Q: What does rev-vdW-DF2 give for the reaction Cu(P(CH3)3)(acac)* → Cu(CH3C(O)CHC(CH2)O)(P(CH3)3)* + H* on Al-terminated θ-CuAl2(001) precovered with 1.6 acac per nm² (1.83 nm² cell, acac: acetylacetonate) (remark: this method missed its lab check on clean surfaces' barriers; the surface itself rearranges; any barrier to entering the layer is left out)?
A: The E_TS − E(gas-phase reactant) is -2.04 eV.

Task: estimate the rev-vdW-DF2 result for bond cleavage in CH₃OH* yielding CH₂OH* and H* on the (211) facet of Rh after preadsorption of 1.7 C5H4Et per nm² (1.78 nm² cell).
Answer: d_TS(C-H), breaking bond 1.44 Å, magnitude of the TS imaginary frequency with the slab atoms held fixed 828 1/cm, net adsorbate charge at the transition state from Bader analysis -0.05 e and ΔZPE‡ (forward) -0.16 eV

Task: estimate the transition-state theory on PBEsol result for an individual Mn adatom at the Pt(111) B-step with triangular microfacets (remark: the same calculation in r2SCAN+rVV10 missed its lab check on barriers).
Answer: rate constant k(25 °C) per path for descent of the step by hopping 9100 s⁻¹, rate constant k(100 °C) per path for descent of the step by hopping 450000 s⁻¹, rate constant k(250 °C) per path for descent of the step by hopping 3.9e+07 s⁻¹ and rate constant k(400 °C) per path for descent of the step by hopping 4.6e+08 s⁻¹

Task: estimate the rev-vdW-DF2//r2SCAN+rVV10 result for the reaction InMe2* → InMe* + Me* (further dissociation; following InMe3 → InMe2* + Me*; the grafted In is bonded to two O of the surface) on bare (1̄11) surface of monoclinic HfO₂ (1.31 nm² cell) (remark: not checked against measurements).
Answer: activation energy E_a 1.14 eV and ΔE‡_rev 0.02 eV

Q: What does RPBE-D3(0) on r2SCAN+rVV10 geometries give for one H₂S molecule on free-standing graphene with a hexagonal pore made by removing one C6 ring (dissociated and chemisorbed) (remark: one such state, which may not be the lowest)?
A: The maximum magnitude of an atomic moment opposed to the main moment, PAW-sphere integrated is 0.52 μB and the largest on-site moment in the PAW sphere, magnitude is 0.52 μB.

Task: estimate the r²SCAN result for O on P's site next to interstitial H in zinc-blende InP (F-43m) (charge +2, Cs symmetry, atom: the defect's H, with 1 O as neighbours) (remark: the structure may be metastable in r2SCAN).
Answer: single-atom spring constant k_max along the stiffest direction with all other atoms clamped 45.6 eV/Å², on-site force constant along the intermediate principal axis (all other atoms fixed) 3.05 eV/Å², on-site force constant along the softest direction (all other atoms fixed) 1.33 eV/Å² and harmonic zero-point energy difference (H minus D) 88 meV

Task: estimate the PBEsol result for C diffusion along the Σ5(310)[001] STGB in fcc Ir (remark: the same calculation in r2SCAN missed its lab check).
Answer: energy of substitutional C above the most favourable C configuration there 1.36 eV and energy of the C interstitial relative to the lowest-energy C configuration there 0.00 eV

Task: estimate the r²SCAN result for N on Si's site near the interface of SiO2 on Si0.75Ge0.25(001) strained to Si (8.1 Å into the Si0.75Ge0.25 from interface 1) (remark: one site in one model; the same calculation in HSE06 missed its lab check).
Answer: energy of the 0/-1 transition level relative to the valence-band edge of Si₀.₇₅Ge₀.₂₅ 0.30 eV